Calculations on Cu3AgTiTe4 (I222) ((001) biaxial strain, ε_∥ = -2.4%, ε_⊥ = 0) with HSE06 hybrid DFT yield a calculated energy band gap of 1.5 eV. With r2SCAN meta-GGA, we obtain for YAuOS (Cmme) a cell volume per atom of 18 A^3/atom. Calculations on ordered Ga2Te0.5Se2.5 (C2) with DFT (PBEsol) yield a frequency of the lowest Γ-point optical mode (negative values denote imaginary frequencies) of 42.60 cm^-1, a power reflection coefficient at 589 nm of 49.64 %, a refractive index at a wavelength of 589 nm of 4.627, a k (589 nm) of 2.256, a refractive index at a wavelength of 193 nm of 1.445 and a k (193 nm) of 2.481. With rVV10, we obtain for C10H4Br2N4S4 (P21/c) (at 1 GPa) a m_e* of 1.66 m_e. With DFT-LDA, we obtain for NbMo2O6 (P42/mnm) a density of states N(E) averaged over approximately E_F ± 0.4 eV of 0.372 states/eV per atom. With SevenNet-0 (machine-learned potential), we obtain for strontium mononitride (C2/m) a cell volume per atom of 22 A^3/atom. With SCAN+rVV10, we obtain for Hf3IrHg2Al3 (P-62m) (at 12 gigapascals) a density of states N(E) averaged over approximately E_F ± 0.2 eV of 0.305 states/eV per atom. Measurements on Ba2FeF6 (I4/mmm) find an ordered moment of 3.46 μB (for Fe, 4.2 K). With r2SCAN meta-GGA, we obtain for Ba2FeF6 (I4/mmm) (opposite spins on successive (001) layers) a maximum spin magnetic moment on a single atom of 3.689 Bohr magnetons and an E − E_FM (reference started ferromagnetic) of -0.02 meV per Fe atom. With DFT (PBEsol), we obtain for Ta8CoPd3 (P4/mmm) a cell volume per atom of 16 A^3/atom. With SevenNet-l3i5 (machine-learned potential), we obtain for HfGeSe4 (I4_1/a) a formation energy from the elements of -0.6 eV atom⁻¹. With HSE06 hybrid DFT, we obtain for MgPb2ZnS4 (I-4) (at 4 GPa) a calculated energy band gap of 1.9 eV. Calculations on Ta5MoCo4 (P4/mmm) with MACE-MPA-0 (machine-learned potential) yield a cell volume per atom of 15 A^3/atom. Calculations on RhCo6Pt (P-6m2) with optB86b-vdW (remark: doubtful: it includes the strain energy of another functional's geometry) yield a formation energy from the elements of 0.0 eV atom⁻¹. With revTPSS, we obtain for HfSiGe2O8 (C2/m) a m_e* of 0.34 m_e. Calculations on Zr4WGe3 (I4/mcm) with HSE06 hybrid DFT yield a density of states N(E) averaged over approximately E_F ± 0.4 eV of 0.389 states/eV per atom. With r2SCAN meta-GGA, we obtain for CrAl3 (I4/mmm) (uniaxially strained by +2% along [001]) (remark: not the ground state) a net magnetization of 0.6 μ_B/atom. With mBEEF, we obtain for RbSeO4 (P-1) a calculated lowest direct bandgap of 4.016 eV. With r2SCAN meta-GGA, we obtain for Be3CdMg3S7 (R3m) a cell volume per atom of 19 A^3/atom. With DFT (PBEsol), we obtain for CsGeTaS5 (P-1) ((001) biaxial strain, ε_∥ = +3.6%, ε_⊥ = 0) (remark: doubtful) a harmonic average of the effective mass of holes over crystal directions of 1.610 m_e. Calculations on VMo2TaSe8 (P3m1) (+1.5% uniaxial strain along [11-20]) with mBEEF yield a net magnetization of 0.1 μ_B/atom. Calculations on MgGa2SnN4 (Pmm2) with r2SCAN meta-GGA yield a bulk elastic modulus of 158 GPa. With HSE06 hybrid DFT, we obtain for HfCr4In3 (P4/mmm) (remark: doubtful: it relaxed to a cell whose proportions differ from the given one's by over 8%) a bulk elastic modulus of 73 GPa. With HSEsol, we obtain for WIr5Al4 (P4/mmm) a density of states N(E) averaged over approximately E_F ± 0.2 eV of 0.108 states/eV per atom. With HSE06 hybrid DFT, we obtain for AsNO (I2_12_12_1) a calculated energy band gap of 4.0 eV.